First-principles data

We ran r²SCAN on double perovskite IrCeSr₂O₆ and found that its density of electronic states g(E) within roughly 0.4 eV on either side of the Fermi level is 0.270 states/eV per atom, its spin polarization around the Fermi energy is -71.44 % and its maximum local spin moment is 0.482 μ_B.
When Zn_Pd in GaNiPd (P4/nmm, no. 129) (sublattice concentration 1/8) is calculated with SCAN+rVV10, the density of electronic states g(E) within roughly 0.4 eV on either side of the Fermi level is 0.495 states/eV per atom.
When Mo_Hf (12-fold site) in Hf₅Te₄ (I4/m, no. 87) (sublattice concentration 1/15) is calculated with HSE, the density of electronic states g(E) within roughly 0.4 eV on either side of the Fermi level is 0.395 states/eV per atom.
When neutral V_Se in SnTiSe₂Te₂ (P2/m, no. 10) (24-atom simulation cell) is calculated with r2SCAN+D3(BJ), the density of electronic states g(E) within roughly 0.4 eV on either side of the Fermi level is 0.372 states/eV per atom.
When CuNi₂Ti (Pmmn, no. 59) is calculated with r2SCAN+SOC, the density of electronic states g(E) within roughly 0.4 eV on either side of the Fermi level is 0.532 states/eV per atom.
When Sc₃O (P6₃22, no. 182) is calculated with HSE, the density of electronic states g(E) within roughly 0.4 eV on either side of the Fermi level is 0.827 states/eV per atom.
We ran GGA-PBEsol on Ni_Pt (13-fold site) in AlPt₆Mg₅ (Immm, no. 71) (sublattice concentration 1/12) and found that its density of electronic states g(E) within roughly 0.4 eV on either side of the Fermi level is 0.242 states/eV per atom.
When NiV₇ (I4/mmm, no. 139) is calculated with GGA-PBEsol, the density of electronic states g(E) within roughly 0.4 eV on either side of the Fermi level is 1.113 states/eV per atom.
We ran HSEsol on neutral Pt_Mg (site 1 of 2) in AlPt₅Mg₄ (P4/mmm, no. 123) (40-atom simulation cell) and found that its density of electronic states g(E) within roughly 0.4 eV on either side of the Fermi level is 0.238 states/eV per atom.
We ran rMS-RPBEl on Fe_Ga in GaNi₂O₄ (I4₁/amd, no. 141) (sublattice concentration 1/4) and found that its density of electronic states g(E) within roughly 0.4 eV on either side of the Fermi level is 0.435 states/eV per atom, its spin polarization around the Fermi energy is 97.60 %, its net μ_spin per cell is 17 μ_B and its maximum local spin moment is 3.916 μ_B.
We ran r²SCAN on CoFe₄Mn₆Ge (Amm2, no. 38) and found that its density of electronic states g(E) within roughly 0.4 eV on either side of the Fermi level is 0.735 states/eV per atom, its spin polarization around the Fermi energy is 63.89 % and its maximum local spin moment is 2.762 μ_B.
We ran vdW-DF-cx on CdFe₄Ta (F4̄3m, no. 216) and found that its density of electronic states g(E) within roughly 0.4 eV on either side of the Fermi level is 0.829 states/eV per atom, its spin polarization around the Fermi energy is -9.49 % and its maximum local spin moment is 1.612 μ_B.
When Nb_Ta in TaB (tantalum monoboride) (Cmcm, no. 63) (with 25% niobium) is calculated with r2SCAN+D3(BJ), the density of electronic states g(E) within roughly 0.4 eV on either side of the Fermi level is 0.209 states/eV per atom.
When Ag_Zn (site 1 of 4) in Zn₈NbTi₃ (P3m1, no. 156) (sublattice concentration 1/24) is calculated with r²SCAN, the density of electronic states g(E) within roughly 0.4 eV on either side of the Fermi level is 0.547 states/eV per atom, the spin polarization around the Fermi energy is -18.74 %, the net μ_spin per cell is 12.89 μ_B and the maximum local spin moment is 1.282 μ_B.
We ran BEEF-vdW on neutral V_Hf in Ni₉Hf₂Ca (R3̄m, no. 166) (36-atom simulation cell) and found that its density of electronic states g(E) within roughly 0.4 eV on either side of the Fermi level is 1.046 states/eV per atom, its spin polarization around the Fermi energy is -15.92 %, its net μ_spin per cell is 3.719 μ_B and its maximum local spin moment is 0.201 μ_B.
We ran r2SCAN+rVV10 on Cd_Zn in AlZnCu₄ (C2/m, no. 12) (sublattice concentration 1/6) (remark: doubtful) and found that its density of electronic states g(E) within roughly 0.4 eV on either side of the Fermi level is 0.254 states/eV per atom.
We ran r2SCAN+SOC on neutral Vac_V (site 5 of 5) in IrMoV₁₄ (P4/mmm, no. 123) (32-atom simulation cell) and found that its density of electronic states g(E) within roughly 0.4 eV on either side of the Fermi level is 1.236 states/eV per atom.
When SnAu₃Sc₄ (C2/m, no. 12) is calculated with r²SCAN, the density of electronic states g(E) within roughly 0.4 eV on either side of the Fermi level is 0.665 states/eV per atom.
When rutile vanadium(IV) oxide (P4₂/mnm, no. 136) is calculated with WC, the density of electronic states g(E) within roughly 0.4 eV on either side of the Fermi level is 0.558 states/eV per atom, the spin polarization around the Fermi energy is 75.91 % and the maximum local spin moment is 0.905 μ_B.
We ran r²SCAN on neutral V_In in In₃Ti₂Hf₃ (P6₃/mcm, no. 193) (32-atom simulation cell) and found that its density of electronic states g(E) within roughly 0.4 eV on either side of the Fermi level is 1.012 states/eV per atom.
When neutral V_Ni in Ni₄TaP₂ (P4₂/mnm, no. 136) (28-atom simulation cell) is calculated with r²SCAN, the density of electronic states g(E) within roughly 0.4 eV on either side of the Fermi level is 0.625 states/eV per atom.
We ran DFT-LDA on FeWV₂ (Fm3̄m, no. 225) (remark: doubtful: the average over energy may be far from the value at the Fermi level itself, and can even change the other way) and found that its density of electronic states g(E) within roughly 0.4 eV on either side of the Fermi level is 0.873 states/eV per atom.
When Ni₃Pu (R3̄m, no. 166) is calculated with v2-sregTM, the density of electronic states g(E) within roughly 0.4 eV on either side of the Fermi level is 1.663 states/eV per atom, the spin polarization around the Fermi energy is 62.01 % and the maximum local spin moment is 4.896 μ_B.
When Mo₂W₂GeSi₇ (Cm, no. 8) is calculated with r²SCAN, the density of electronic states g(E) within roughly 0.4 eV on either side of the Fermi level is 0.107 states/eV per atom.
When Na_Cd in rocksalt cadmium monoxide (with 12.5% sodium) is calculated with r²SCAN, the density of electronic states g(E) within roughly 0.4 eV on either side of the Fermi level is 0.546 states/eV per atom.
We ran r²SCAN on neutral Vac_Cr in Cr₂WV (Fm3̄m, no. 225) (32-atom simulation cell) and found that its density of electronic states g(E) within roughly 0.4 eV on either side of the Fermi level is 0.694 states/eV per atom.
When neutral V_C (next to 6 Hf) in HfNbCSn (P3̄m1, no. 164) (32-atom simulation cell) is calculated with mBEEF, the density of electronic states g(E) within roughly 0.4 eV on either side of the Fermi level is 0.445 states/eV per atom.
We ran AM05 on Nb₄Ta₈Si₄C₁₅P (P3m1, no. 156) and found that its density of electronic states g(E) within roughly 0.4 eV on either side of the Fermi level is 0.390 states/eV per atom.
When Mo₃VGe₅Si₃ (Pm, no. 6) is calculated with r²SCAN, the density of electronic states g(E) within roughly 0.4 eV on either side of the Fermi level is 0.257 states/eV per atom.
When TiPo (P6₃/mmc, no. 194) is calculated with DFT-LDA, the density of electronic states g(E) within roughly 0.4 eV on either side of the Fermi level is 0.880 states/eV per atom.
When Cl_B in Ru₆Hf₂B (Fm3̄m, no. 225) (sublattice concentration 1/4) is calculated with optB86b-vdW, the density of electronic states g(E) within roughly 0.4 eV on either side of the Fermi level is 0.986 states/eV per atom.
We ran r²SCAN on neutral V_Si (next to 2 C) in Si₄C₃Ge (Amm2, no. 38) (32-atom simulation cell) and found that its density of electronic states g(E) within roughly 0.4 eV on either side of the Fermi level is 0.122 states/eV per atom.